Computed values

r2SCAN+U and HSE06 run on CoRhF6 (P-1) finished: highest infrared-active longitudinal optical mode frequency = 664 cm⁻¹
r2SCAN and r2SCAN+rVV10 run on BaCaZnP2 (Cmc2_1) finished: highest infrared-active longitudinal optical mode frequency = 323 cm⁻¹
r2SCAN run on Cu2SiSeS2 (Imm2) finished: highest infrared-active longitudinal optical mode frequency = 571 cm⁻¹
r2SCAN+U and HSE06 run on La2CuMnO6 (C2/m) finished: highest infrared-active longitudinal optical mode frequency = 711 cm⁻¹
r2SCAN run on Zn3Al2Se6 (R3) finished: highest infrared-active longitudinal optical mode frequency = 382 cm⁻¹
r2SCAN run on BaZnAsF (P4/nmm) finished: highest infrared-active longitudinal optical mode frequency = 353 cm⁻¹
r2SCAN run on PtSe (P42/mmc) finished: highest infrared-active longitudinal optical mode frequency = 272 cm⁻¹
r2SCAN run on Zn2Al2S5 (P2_1) finished: highest infrared-active longitudinal optical mode frequency = 511 cm⁻¹
r2SCAN run on BaSrMgSi2O7 (P2_1) finished: highest infrared-active longitudinal optical mode frequency = 1064 cm⁻¹
r2SCAN run on zirconium selenite (Zr(SeO3)2) (P2_1/c) finished: highest infrared-active longitudinal optical mode frequency = 914 cm⁻¹
r2SCAN run on Rb2TiSi6O15 (Cc) finished: highest infrared-active longitudinal optical mode frequency = 1238 cm⁻¹
r2SCAN+U and HSE06 run on MgMo2O5 (Cmcm) finished: highest infrared-active longitudinal optical mode frequency = 837 cm⁻¹
r2SCAN run on silver orthosilicate (Ag4SiO4) (P4_2/n) finished: highest infrared-active longitudinal optical mode frequency = 920 cm⁻¹
r2SCAN and PBEsol+U run on CrAsTe (P2_13) finished: highest infrared-active longitudinal optical mode frequency = 254 cm⁻¹
r2SCAN run on RbY3F10 (Fm-3m) finished: highest infrared-active longitudinal optical mode frequency = 543 cm⁻¹
r2SCAN run on NaZnF3 (Pnma) finished: highest infrared-active longitudinal optical mode frequency = 503 cm⁻¹
r2SCAN run on CuSi2P3 (Cc) finished: highest infrared-active longitudinal optical mode frequency = 535 cm⁻¹
r2SCAN run on Li3Al(BO3)2 (P-1) finished: highest infrared-active longitudinal optical mode frequency = 1491 cm⁻¹
r2SCAN run on La4Ti3O12 (R-3) finished: highest infrared-active longitudinal optical mode frequency = 743 cm⁻¹
r2SCAN run on Na2MoO2F4 (P2_1/c) finished: highest infrared-active longitudinal optical mode frequency = 1024 cm⁻¹
r2SCAN run on strontium chromate (SrCrO4) (P2_1/c) finished: highest infrared-active longitudinal optical mode frequency = 1016 cm⁻¹
r2SCAN run on Y2MoO6 (C2/c) finished: highest infrared-active longitudinal optical mode frequency = 880 cm⁻¹
r2SCAN+U and HSE06 run on CaGe2VO7 (C2) finished: highest infrared-active longitudinal optical mode frequency = 907 cm⁻¹
r2SCAN and HSE06 run on Ag3ZnF6 (P2_1/c) finished: highest infrared-active longitudinal optical mode frequency = 476 cm⁻¹
r2SCAN+U and HSE06 run on Cs2KMoF6 (Fm-3m) finished: highest infrared-active longitudinal optical mode frequency = 516 cm⁻¹
r2SCAN run on LaYGa2O6 (Pmc2_1) finished: highest infrared-active longitudinal optical mode frequency = 680 cm⁻¹
r2SCAN run on Na2BeSiO4 (P2_1/c) finished: highest infrared-active longitudinal optical mode frequency = 1090 cm⁻¹
r2SCAN and r2SCAN+rVV10 run on Zr2SeS3 (C2/m) finished: highest infrared-active longitudinal optical mode frequency = 338 cm⁻¹
r2SCAN and r2SCAN+rVV10 run on MoTe2 (P-6m2) finished: highest infrared-active longitudinal optical mode frequency = 294 cm⁻¹
r2SCAN and r2SCAN+rVV10 run on BaGeTe2 (C2/c) finished: highest infrared-active longitudinal optical mode frequency = 177 cm⁻¹
r2SCAN run on CaAl2O4 (P21/c) finished: highest infrared-active longitudinal optical mode frequency = 934 cm⁻¹
r2SCAN run on RhTaO4 (I4_1md) finished: highest infrared-active longitudinal optical mode frequency = 819 cm⁻¹